{"formula": "amorphous In-Ga-Zn oxide (In:Ga:Zn = 1:3:6)", "case": "O atom (bonded to 2 Ga and 2 Zn; 3.24 Å from the defect) at an O vacancy holding two H (charge +2; as one H on metal and a hydroxyl; the missing O was bonded to 4 Zn; nearest metals Zn at 1.8 Å, Zn at 2.1 Å, Zn at 2.7 Å, Zn at 2.9 Å and Ga at 3.5 Å)", "xc": "DFT-r2SCAN", "remark": "not checked against measurements; a learned potential made the glass; without the cell's charged background, about 0.2 eV higher per unit of positive charge; with the core hole its sign may differ", "initial-state ΔBE(O 1s) vs. the O mean in the defect-free film [eV]": 0.76, "O 1s binding energy shift in the initial-state approximation, relative to the same atom without the defect [eV]": 0.40}
{"formula": "amorphous In-Ga-Zn-O (In:Ga:Zn = 3:2:1)", "case": "O atom (bonded to 2 In and 1 Ga; 2.87 Å from the defect) at an O vacancy with one H 2.8 Å away (charge -1; as H on metal; the missing O was bonded to 4 In; the metals nearest to the vacant site are In at 1.7 Å, In at 2.0 Å, In at 2.2 Å, In at 2.4 Å and Ga at 3.4 Å)", "xc": "DFT-r2SCAN", "remark": "not checked against measurements; a learned potential made the glass; it may ionize in a larger cell; metals trap two of the electrons, and in HSE06 such forms are almost never as stable as charge +1; without the cell's charged background, about 0.2 eV higher per unit of positive charge; with the core hole its sign may differ", "initial-state ΔBE(O 1s) vs. the O mean in the defect-free film [eV]": -0.62, "O 1s binding energy shift in the initial-state approximation, relative to the same atom without the defect [eV]": -0.10}
{"formula": "amorphous In-Ga oxide (In:Ga = 2:1)", "case": "O atom (bonded to 2 In and 1 Ga; 2.53 Å from the defect) at interstitial H (charge -1; as a hydroxyl; nearest metals In at 2.6 Å, In at 2.6 Å, In at 2.8 Å, In at 2.9 Å and In at 3.3 Å)", "xc": "DFT-r2SCAN", "remark": "not checked against measurements; a learned potential made the glass; metals trap two of the electrons, and in HSE06 such forms are almost never as stable as charge +1; without the cell's charged background, about 0.2 eV higher per unit of positive charge; with the core hole its sign may differ", "initial-state ΔBE(O 1s) vs. the O mean in the defect-free film [eV]": -0.56, "O 1s binding energy shift in the initial-state approximation, relative to the same atom without the defect [eV]": 0.02}
{"formula": "amorphous In-Ga-Zn-O (In:Ga:Zn = 1:3:2)", "case": "O atom (bonded to 2 Ga and 2 Zn; 2.72 Å from the defect) at an O vacancy (charge +2; the missing O was bonded to 3 Ga and 1 Zn; nearest metals Ga at 2.1 Å, Ga at 2.3 Å, Ga at 2.3 Å, Zn at 2.4 Å and Ga at 3.0 Å)", "xc": "DFT-r2SCAN", "remark": "not checked against measurements; a learned potential made the glass; without the cell's charged background, about 0.2 eV higher per unit of positive charge; with the core hole its sign may differ", "initial-state ΔBE(O 1s) vs. the O mean in the defect-free film [eV]": 0.94, "O 1s binding energy shift in the initial-state approximation, relative to the same atom without the defect [eV]": 0.53}
{"formula": "non-crystalline In-Zn oxide of metal composition In:Zn = 1:5", "case": "O atom (bonded to 4 Zn; 2.93 Å from the defect) at an O vacancy with one H 2.3 Å away (charge -1; as H on metal; the missing O was bonded to 1 In and 4 Zn; the metals nearest to the vacant site are Zn at 1.5 Å, Zn at 1.7 Å, Zn at 2.0 Å, Zn at 2.4 Å and In at 2.4 Å)", "xc": "DFT-r2SCAN", "remark": "not checked against measurements; a learned potential made the glass; it may ionize in a larger cell; metals trap two of the electrons, and in HSE06 such forms are almost never as stable as charge +1; without the cell's charged background, about 0.2 eV higher per unit of positive charge; with the core hole its sign may differ", "initial-state ΔBE(O 1s) vs. the O mean in the defect-free film [eV]": -0.09, "O 1s binding energy shift in the initial-state approximation, relative to the same atom without the defect [eV]": 0.06}
{"formula": "non-crystalline Ga-Zn oxide of metal composition Ga:Zn = 5:1", "case": "O atom (bonded to 3 Ga; 2.66 Å from the defect) at an O vacancy with one H 2.9 Å away (charge -1; as H on metal; the missing O was bonded to 3 Ga; the metals nearest to the vacant site are Ga at 1.6 Å, Ga at 1.6 Å, Ga at 2.1 Å, Ga at 3.4 Å and Ga at 3.4 Å)", "xc": "DFT-r2SCAN", "remark": "not checked against measurements; a learned potential made the glass; metals trap two of the electrons; without the cell's charged background, about 0.2 eV higher per unit of positive charge; with the core hole its sign may differ", "initial-state ΔBE(O 1s) vs. the O mean in the defect-free film [eV]": -0.27, "O 1s binding energy shift in the initial-state approximation, relative to the same atom without the defect [eV]": -0.01}
{"formula": "non-crystalline In-Ga oxide of metal composition In:Ga = 1:2", "case": "O atom (bonded to 1 In and 2 Ga; 2.44 Å from the defect) at an O vacancy (charge 0; the missing O was bonded to 3 Ga; nearest metals Ga at 1.5 Å, In at 2.2 Å, Ga at 2.8 Å, Ga at 2.9 Å and Ga at 3.4 Å)", "xc": "DFT-r2SCAN", "remark": "not checked against measurements; a learned potential made the glass; with the core hole its sign may differ", "initial-state ΔBE(O 1s) vs. the O mean in the defect-free film [eV]": -0.05, "O 1s binding energy shift in the initial-state approximation, relative to the same atom without the defect [eV]": 0.41}
{"formula": "non-crystalline Ga-Zn oxide of metal composition Ga:Zn = 1:1", "case": "O atom (bonded to 1 Ga and 2 Zn; 3.34 Å from the defect) (the lower in shift of 2 such) at an O vacancy (charge 0; the missing O was bonded to 1 Ga and 3 Zn; nearest metals Zn at 1.5 Å, Zn at 1.6 Å, Zn at 1.9 Å, Ga at 1.9 Å and Zn at 3.7 Å)", "xc": "DFT-r2SCAN", "remark": "not checked against measurements; a learned potential made the glass; with the core hole its sign may differ", "initial-state ΔBE(O 1s) vs. the O mean in the defect-free film [eV]": -0.42, "O 1s binding energy shift in the initial-state approximation, relative to the same atom without the defect [eV]": 0.07}
{"formula": "amorphous In-Ga-Zn oxide (In:Ga:Zn = 1:1:2)", "case": "O atom (bonded to 3 In and 1 Zn; to 3 In without the defect; 3.35 Å from the defect) at interstitial H (charge -1; as a hydroxyl; nearest metals Zn at 2.5 Å, Zn at 2.6 Å, Ga at 2.7 Å, In at 2.9 Å and Zn at 3.0 Å)", "xc": "DFT-r2SCAN", "remark": "not checked against measurements; a learned potential made the glass; metals trap two of the electrons, and in HSE06 such forms are almost never as stable as charge +1; includes a lasting rearrangement of the glass; without the cell's charged background, about 0.2 eV higher per unit of positive charge; with the core hole its sign may differ", "initial-state ΔBE(O 1s) vs. the O mean in the defect-free film [eV]": 0.19, "O 1s binding energy shift in the initial-state approximation, relative to the same atom without the defect [eV]": 0.56}
{"formula": "non-crystalline Ga-Zn oxide of metal composition Ga:Zn = 1:2", "case": "O atom (bonded to 1 Ga and 2 Zn; 3.85 Å from the defect) at an O vacancy holding two H (charge 0; as two H on metals; the missing O was bonded to 1 Ga and 3 Zn; nearest metals Ga at 1.7 Å, Zn at 2.2 Å, Zn at 2.4 Å, Zn at 2.5 Å and Zn at 3.3 Å)", "xc": "DFT-r2SCAN", "remark": "not checked against measurements; a learned potential made the glass; includes a lasting rearrangement of the glass; with the core hole its sign may differ", "initial-state ΔBE(O 1s) vs. the O mean in the defect-free film [eV]": 0.20, "O 1s binding energy shift in the initial-state approximation, relative to the same atom without the defect [eV]": 0.05}
{"formula": "amorphous In-Ga-Zn-O (In:Ga:Zn = 10:1:1)", "case": "O atom (bonded to 2 In, 1 Ga and 1 Zn; 3.16 Å from the defect) at an O vacancy (charge 0; the missing O was bonded to 2 In and 1 Ga; nearest metals In at 1.7 Å, Ga at 1.8 Å, In at 2.6 Å, Zn at 3.7 Å and Ga at 3.8 Å)", "xc": "DFT-r2SCAN", "remark": "not checked against measurements; a learned potential made the glass; with the core hole its sign may differ", "initial-state ΔBE(O 1s) vs. the O mean in the defect-free film [eV]": 0.98, "O 1s binding energy shift in the initial-state approximation, relative to the same atom without the defect [eV]": -0.01}
{"formula": "amorphous Ga-Zn oxide (Ga:Zn = 2:1)", "case": "O atom (bonded to 3 Ga; 3.20 Å from the defect) at an O vacancy holding one H (charge +1; as H on metal; the missing O was bonded to 2 Ga and 1 Zn; nearest metals Ga at 1.8 Å, Zn at 2.1 Å, Ga at 2.7 Å, Ga at 3.6 Å and Ga at 3.6 Å)", "xc": "DFT-r2SCAN", "remark": "not checked against measurements; a learned potential made the glass; without the cell's charged background, about 0.2 eV higher per unit of positive charge; with the core hole its sign may differ", "initial-state ΔBE(O 1s) vs. the O mean in the defect-free film [eV]": 0.48, "O 1s binding energy shift in the initial-state approximation, relative to the same atom without the defect [eV]": -0.09}
{"formula": "non-crystalline In-Zn oxide of metal composition In:Zn = 1:3", "case": "O atom (bonded to 2 In and 2 Zn; 3.19 Å from the defect) at an O vacancy (charge +2; the missing O was bonded to 4 Zn; nearest metals Zn at 1.8 Å, Zn at 1.9 Å, Zn at 2.0 Å, Zn at 2.1 Å and Zn at 3.0 Å)", "xc": "DFT-r2SCAN", "remark": "not checked against measurements; a learned potential made the glass; without the cell's charged background, about 0.2 eV higher per unit of positive charge; with the core hole its sign may differ", "initial-state ΔBE(O 1s) vs. the O mean in the defect-free film [eV]": 0.41, "O 1s binding energy shift in the initial-state approximation, relative to the same atom without the defect [eV]": 0.16}
{"formula": "amorphous In-Zn oxide (In:Zn = 1:1)", "case": "O atom (bonded to 1 In and 3 Zn; 3.21 Å from the defect) at an O vacancy holding one H (charge +1; as H on metal; the missing O was bonded to 2 In and 2 Zn; nearest metals Zn at 1.9 Å, In at 2.1 Å, In at 2.2 Å, Zn at 2.3 Å and Zn at 3.0 Å)", "xc": "DFT-r2SCAN", "remark": "not checked against measurements; a learned potential made the glass; without the cell's charged background, about 0.2 eV higher per unit of positive charge; with the core hole its sign may differ", "initial-state ΔBE(O 1s) vs. the O mean in the defect-free film [eV]": 0.26, "O 1s binding energy shift in the initial-state approximation, relative to the same atom without the defect [eV]": -0.08}
{"formula": "non-crystalline In-Ga oxide of metal composition In:Ga = 1:1", "case": "O atom (bonded to 1 In and 2 Ga; 2.12 Å from the defect) at an O vacancy holding one H (charge +1; as H on metal; the missing O was bonded to 3 Ga; nearest metals Ga at 1.7 Å, Ga at 2.0 Å, Ga at 2.3 Å, Ga at 3.3 Å and In at 3.5 Å)", "xc": "DFT-r2SCAN", "remark": "not checked against measurements; a learned potential made the glass; without the cell's charged background, about 0.2 eV higher per unit of positive charge; with the core hole its sign may differ", "initial-state ΔBE(O 1s) vs. the O mean in the defect-free film [eV]": -0.10, "O 1s binding energy shift in the initial-state approximation, relative to the same atom without the defect [eV]": 0.22}
{"formula": "amorphous In-Ga-Zn-O (In:Ga:Zn = 4:1:1)", "case": "O atom (bonded to 2 In and 2 Zn; to 2 In and 1 Zn without the defect; 2.90 Å from the defect) at an O vacancy holding two H (charge +2; as one H on metal and a hydroxyl; the missing O was bonded to 3 In and 1 Zn; nearest metals In at 2.1 Å, In at 2.3 Å, Zn at 2.3 Å, In at 2.6 Å and Ga at 3.3 Å)", "xc": "DFT-r2SCAN", "remark": "not checked against measurements; a learned potential made the glass; without the cell's charged background, about 0.2 eV higher per unit of positive charge; with the core hole its sign may differ", "initial-state ΔBE(O 1s) vs. the O mean in the defect-free film [eV]": 0.08, "O 1s binding energy shift in the initial-state approximation, relative to the same atom without the defect [eV]": 0.84}
{"formula": "non-crystalline Ga-Zn oxide of metal composition Ga:Zn = 1:5", "case": "O atom (bonded to 4 Zn; 3.13 Å from the defect) at interstitial H (charge +1; as a hydroxyl; nearest metals Zn at 2.3 Å, Zn at 2.5 Å, Zn at 2.5 Å, Zn at 2.6 Å and Zn at 2.7 Å)", "xc": "DFT-r2SCAN", "remark": "not checked against measurements; a learned potential made the glass; without the cell's charged background, about 0.2 eV higher per unit of positive charge; with the core hole its sign may differ", "initial-state ΔBE(O 1s) vs. the O mean in the defect-free film [eV]": -0.20, "O 1s binding energy shift in the initial-state approximation, relative to the same atom without the defect [eV]": 0.10}
{"formula": "amorphous InGaZnO4 of low density (4.75 g/cm³)", "case": "O atom (bonded to 2 In and 1 Zn; 3.59 Å from the defect) at an O vacancy with one H 4.1 Å away (charge +1; as H on metal; the missing O was bonded to 2 Ga and 1 Zn; the metals nearest to the vacant site are Zn at 2.0 Å, Ga at 2.5 Å, Ga at 3.3 Å, In at 3.6 Å and In at 3.7 Å)", "xc": "DFT-r2SCAN", "remark": "not checked against measurements; a learned potential made the glass; includes a lasting rearrangement of the glass; without the cell's charged background, about 0.2 eV higher per unit of positive charge; with the core hole its sign may differ", "initial-state ΔBE(O 1s) vs. the O mean in the defect-free film [eV]": -0.53, "O 1s binding energy shift in the initial-state approximation, relative to the same atom without the defect [eV]": -0.25}
{"formula": "non-crystalline In-Ga oxide of metal composition In:Ga = 1:5", "case": "O atom (bonded to 1 In and 3 Ga; 2.67 Å from the defect) at an O vacancy with one H 3.2 Å away (charge -1; as H on metal; the missing O was bonded to 3 Ga; the metals nearest to the vacant site are Ga at 1.6 Å, In at 1.8 Å, Ga at 2.1 Å, Ga at 3.1 Å and Ga at 3.4 Å)", "xc": "DFT-r2SCAN", "remark": "not checked against measurements; a learned potential made the glass; metals trap two of the electrons, and in HSE06 such forms are almost never as stable as charge +1; without the cell's charged background, about 0.2 eV higher per unit of positive charge; with the core hole its sign may differ", "initial-state ΔBE(O 1s) vs. the O mean in the defect-free film [eV]": -0.07, "O 1s binding energy shift in the initial-state approximation, relative to the same atom without the defect [eV]": -0.26}
{"formula": "amorphous In-Zn oxide (In:Zn = 1:2)", "case": "O atom (bonded to 4 Zn; 2.61 Å from the defect) at an O vacancy holding two H (charge +2; as one H on metal and a hydroxyl; the missing O was bonded to 1 In and 3 Zn; nearest metals Zn at 1.9 Å, Zn at 2.0 Å, In at 2.2 Å, Zn at 2.2 Å and Zn at 2.8 Å)", "xc": "DFT-r2SCAN", "remark": "not checked against measurements; a learned potential made the glass; without the cell's charged background, about 0.2 eV higher per unit of positive charge; with the core hole its sign may differ", "initial-state ΔBE(O 1s) vs. the O mean in the defect-free film [eV]": 0.26, "O 1s binding energy shift in the initial-state approximation, relative to the same atom without the defect [eV]": -0.12}
{"formula": "amorphous In-Ga-Zn oxide (In:Ga:Zn = 1:1:4)", "case": "O atom (bonded to 1 In and 3 Zn; 3.04 Å from the defect) at an O vacancy with one H 2.9 Å away (charge -1; as H on metal; the missing O was bonded to 4 Zn; the metals nearest to the vacant site are Zn at 1.1 Å, Zn at 1.6 Å, Zn at 2.2 Å, Zn at 3.2 Å and Zn at 3.3 Å)", "xc": "DFT-r2SCAN", "remark": "not checked against measurements; a learned potential made the glass; metals trap two of the electrons, and in HSE06 such forms are almost never as stable as charge +1; includes a lasting rearrangement of the glass; without the cell's charged background, about 0.2 eV higher per unit of positive charge; with the core hole its sign may differ", "initial-state ΔBE(O 1s) vs. the O mean in the defect-free film [eV]": -0.15, "O 1s binding energy shift in the initial-state approximation, relative to the same atom without the defect [eV]": 0.00}
{"formula": "amorphous In-Ga-Zn-O (In:Ga:Zn = 1:4:1)", "case": "O atom (neighbours Ga at 1.91 Å (which has 5 O), Ga at 2.02 Å (4 O), In at 2.32 Å (6 O), In at 2.35 Å (6 O); 1.75 Å from the defect) at an O vacancy (charge +2; the missing O was bonded to 3 Ga; nearest metals Ga at 1.6 Å, Ga at 2.3 Å, Ga at 3.0 Å, Ga at 3.2 Å and Ga at 3.3 Å)", "xc": "DFT-r2SCAN", "remark": "not checked against measurements; a learned potential made the glass; includes a lasting rearrangement of the glass; without the cell's charged background, about 0.2 eV higher per unit of positive charge; with the core hole its sign may differ", "initial-state ΔBE(O 1s) vs. the O mean in the defect-free film [eV]": 0.37, "O 1s binding energy shift in the initial-state approximation, relative to the same atom without the defect [eV]": 0.75}
{"formula": "amorphous In-Ga-Zn-O (In:Ga:Zn = 2:3:1)", "case": "O atom (bonded to 1 In, 1 Ga and 1 Zn; 3.34 Å from the defect) at an O vacancy holding one H (charge -1; as H on metal; the missing O was bonded to 1 In and 2 Ga; nearest metals Ga at 1.7 Å, In at 1.8 Å, Ga at 2.1 Å, Ga at 3.0 Å and Ga at 3.5 Å)", "xc": "DFT-r2SCAN", "remark": "not checked against measurements; a learned potential made the glass; the structure isn't a minimum in HSE06; metals trap two of the electrons, and in HSE06 such forms are almost never as stable as charge +1; includes a lasting rearrangement of the glass; without the cell's charged background, about 0.2 eV higher per unit of positive charge; with the core hole its sign may differ", "initial-state ΔBE(O 1s) vs. the O mean in the defect-free film [eV]": -0.39, "O 1s binding energy shift in the initial-state approximation, relative to the same atom without the defect [eV]": -0.21}
{"formula": "amorphous In-Ga-Zn-O (In:Ga:Zn = 1:2:1)", "case": "O atom (bonded to 3 In; 3.01 Å from the defect) at interstitial H (charge +1; as a hydroxyl; nearest metals Zn at 2.4 Å, Ga at 2.4 Å, In at 2.6 Å, In at 2.6 Å and In at 2.7 Å)", "xc": "DFT-r2SCAN", "remark": "not checked against measurements; a learned potential made the glass; without the cell's charged background, about 0.2 eV higher per unit of positive charge; with the core hole its sign may differ", "initial-state ΔBE(O 1s) vs. the O mean in the defect-free film [eV]": -0.28, "O 1s binding energy shift in the initial-state approximation, relative to the same atom without the defect [eV]": 0.30}